copper silver indium sulfide (CuAgIn₂S₄) (P-4m2), neutral silver vacancy defect, 32-atom supercell
functional: GGA-PBEsol
theoretical largest gap near E_F: 0.325 eV
theoretical electronic gap between occupied and empty levels: 0.000 eV

1T-SnSe2 (P-3m1), sheet, 3 layers
functional: RPBE+D3
electron affinity: 5.32 eV
observed: SnSe2 (P-3m1): electron affinity = 5.18 eV (n-type)